{"compound": "CuBa5", "space_group": "Cm, #8", "method": "r2SCAN meta-GGA", "DOS(EF) [per eV per atom]": 0.57}
{"compound": "Ni5SbAs", "space_group": "P4/mmm, #123", "method": "r2SCAN meta-GGA", "DOS(EF) [per eV per atom]": 0.77}
{"compound": "Mn3WV2", "space_group": "P4/mmm, #123", "method": "r2SCAN meta-GGA", "DOS(EF) [per eV per atom]": 0.69}
{"compound": "TaMnGe", "space_group": "P-62m", "method": "r2SCAN meta-GGA", "DOS(EF) [per eV per atom]": 0.40}
{"compound": "In3Ti4Sc2C3", "space_group": "C2/c, #15", "method": "r2SCAN meta-GGA", "DOS(EF) [per eV per atom]": 0.44}
{"compound": "Al3AgSr2Ge4", "space_group": "P-4m2, #115", "method": "r2SCAN meta-GGA", "DOS(EF) [per eV per atom]": 0.19}
{"compound": "SnPd6Zr", "space_group": "P4/mmm, #123", "method": "r2SCAN meta-GGA", "DOS(EF) [per eV per atom]": 0.21}
{"compound": "Sn", "space_group": "I4/m, #87", "method": "r2SCAN meta-GGA", "DOS(EF) [per eV per atom]": 0.47}
{"compound": "Al3AuSc4", "space_group": "P4/mmm, #123", "method": "r2SCAN meta-GGA", "DOS(EF) [per eV per atom]": 0.56}
{"compound": "AuMoTi3", "space_group": "Cmcm, #63", "method": "r2SCAN meta-GGA", "DOS(EF) [per eV per atom]": 0.67}
{"compound": "Sr2Pd3ZnAs4", "space_group": "P-4m2", "method": "r2SCAN meta-GGA", "DOS(EF) [per eV per atom]": 0.27}
{"compound": "PtCa2Ge3", "space_group": "P6/mmm, #191", "method": "r2SCAN meta-GGA", "DOS(EF) [per eV per atom]": 0.23}
{"compound": "Mn2C", "space_group": "Pnnm, #58", "method": "r2SCAN meta-GGA", "DOS(EF) [per eV per atom]": 0.45}
{"compound": "ZrCuSi2", "space_group": "I4/mmm", "method": "r2SCAN meta-GGA", "DOS(EF) [per eV per atom]": 0.29}
{"compound": "Al6Hf2Sc", "space_group": "P6/mmm, #191", "method": "r2SCAN meta-GGA", "DOS(EF) [per eV per atom]": 0.33}
{"compound": "PtPdAcO6", "space_group": "P-31c, #163", "method": "r2SCAN meta-GGA", "DOS(EF) [per eV per atom]": 0.56}